- Y₂CuAu₄Ga₃ in P-4m2: r²SCAN wavelength of the dip in R(λ) 440 nm, dip reflectance 39 %
- BaPdZn₃ in Pm-3m: r²SCAN average atomic basin volume of barium from Bader analysis 28.6 Å3, average atomic basin volume of palladium from Bader analysis 23.2 Å3, average atomic basin volume of zinc from Bader analysis 21.7 Å3
- YPt₂GaGe in P4/nmm: r²SCAN (remark: elastically unstable) elastic constant C11 184 GPa, elastic constant C12 98.5 GPa, elastic constant C13 139 GPa, elastic constant C33 203 GPa, elastic constant C44 45.8 GPa, elastic constant C66 -6.8 GPa
- Sc₅PSe₅ in C2/m: r²SCAN elastic constant C11 148 GPa, elastic constant C12 30.3 GPa, elastic constant C13 42.4 GPa, elastic constant C22 188 GPa, elastic constant C23 29.6 GPa, elastic constant C33 152 GPa
- IrPdZn₅ in P4/mmm: r²SCAN hyperbolic bandwidth 0.00 eV, average imaginary part of the interband relative permittivity (800–2500 nm) 22
- Tl₂BaMnCl₆ in P2₁/c: r2SCAN+U+rVV10 distance to the convex hull 66 meV atom⁻¹, crystal density 4.61 g/cc, formation energy with SOC -1.756 eV per atom
- Tl2ZrBr2Cl4 in C2/m: r2SCAN+rVV10 calculated lowest direct bandgap 3.39 eV, calculated Eg^SOC 3.22 eV
- Y₂AgAl₃ in Fmmm: r²SCAN yttrium 4d occupation number per atom 2.2, Y 4d-band center vs. EF (occupied states) -1.98 eV, silver 4d occupation number per atom 9.7, Ag 4d-band center vs. EF (occupied states) -5.36 eV, aluminum 3p occupation number per atom 2.4, Al 3p-band center vs. EF (occupied states) -2.41 eV
- VCoPt2 in P4/mmm: r2SCAN with spin–orbit coupling magnetocrystalline anisotropy constant -1.93 MJ/m³, magnetic anisotropy energy (MAE) -0.33 meV per magnetic atom
- Ba5Zn2Sn in I4/mcm, 119Sn Mössbauer spectrum: r²SCAN Sn Mössbauer isomer shift with respect to CaSnO₃ or SnO₂ 1.90 mm/s, Mössbauer quadrupole splitting of tin -0.43 mm/s, EFG Vzz (Sn) 5.15 ×10²¹ V/m², quadrupole asymmetry parameter for tin 0.04
- NbVPd4 in Pmmm: r²SCAN average atomic basin volume of niobium from Bader analysis 13.2 Å3, average atomic basin volume of vanadium from Bader analysis 10.7 Å3, average atomic basin volume of palladium from Bader analysis 16.6 Å3
- YHf₂F₁₁ in Ibam: r²SCAN effective mass of holes in the a direction 7.3 mₑ, hole effective mass along b 9.3 mₑ, mh* (∥ c) 11 mₑ
- La₂Mg₄NiPd in Amm2: r²SCAN elastic constant C44 15.9 GPa, elastic constant C55 32.9 GPa, elastic constant C66 47.0 GPa
- Li2MgMn3O8 in P4332: r2SCAN+U hydrostatic pressure coefficient of the energy gap 17.5 meV/GPa, calculated derivative of the band gap with respect to ln V -2.32 eV, calculated dE_g^dir/d ln V -1.54 eV, volume scaling exponent of the magnetic moment 0.37, bulk modulus B 133 GPa
- Zn₅Ga₇ in C2/m: r²SCAN average volume per atom 17.3 Å^3/atom
- Mg₄VN₄ in P-1: r²SCAN bulk/shear modulus ratio 1.80, longitudinal wave velocity 8.47 km s⁻¹, transverse sound velocity 4.78 km s⁻¹, Debye-averaged speed of sound 5.32 km s⁻¹, ΘD 700 K, κL,min 2.0 W/mK
- LaAu₃Zn in Pnma: r²SCAN La-5d N(EF) per eV per La atom 0.88, La-4f N(EF) per eV per La atom 0.11, Au-5d N(EF) per eV per Au atom 0.057, Zn-3d N(EF) per eV per Zn atom 0.006
- Y₄PtAg₃ in P4/mmm: r²SCAN (remark: metallic, and in good metals electrons carry most of the heat) electron thermal conductivity ke at 300 K (WF law) 33 W/mK, bulk/shear modulus ratio 2.66, longitudinal wave velocity 3.95 km s⁻¹, transverse sound velocity 1.98 km s⁻¹, Debye-averaged speed of sound 2.22 km s⁻¹, ΘD 232 K, κL,min 0.54 W/mK
- Sr₂Pd₃BiSb₄ in P-4m2: r2SCAN+rVV10 dNN(Pd–Sb) 2.63 Å, dNN(Bi–Sb) 3.01 Å, dNN(Sr–Sb) 3.51 Å
- CeNi₅B₂ in Immm: r²SCAN calculated bandgap 0.00 eV
- Re₄Si₇ in Cm: HSE calculated lowest direct bandgap 0.54 eV, calculated Eg^SOC 0.26 eV, calculated min. direct gap (incl. SOC) 0.36 eV; vs measured: ReSi1.75 (alloy, triclinic, P1): smallest direct gap 0.36 eV (298 K, optical measurements), band gap 0.12 eV (298 K, indirect, optical measurements)
- BaMg₃Pt in Pm-3m: r²SCAN barium 5p occupation number per atom 6.0, Ba 5p-band center vs. EF (occupied states) -14.21 eV, platinum 5d occupation number per atom 9.6, Pt 5d-band center vs. EF (occupied states) -3.33 eV
- Nb₂NiZn₃ in P6₃/mmc: r²SCAN average volume per atom 14.2 Å^3/atom
- KC₃O₄N₃ in C2/m: r²SCAN modulus of rigidity 8.6 GPa, elastic modulus (E) 22.9 GPa, ν 0.33, crystal density 2.17 g/cc, bulk modulus B 15.1 GPa, A^U 6.4